DFT results

compound	symmetry	case	functional	surface energy [J/m²]
VMo4Si3	I4/mcm	(101) surface, 4.3 Å film	GGA-PBEsol	2.56